First-principles data

According to r2SCAN+rVV10, P63/mmc Nb2AlC(0001) on C2/c Nb2O5(100) (remark: this method failed a lab check: work of separation) has an interface separation energy of 3.74 J/m^2.
According to r2SCAN+rVV10, trigonal CaMg$_2$As$_2$(0001) with an α-Ta(110) overlayer, fit 3 has a shortest interatomic distance across the interface of 2.74 Å and an interface dipole of 2.43 eV.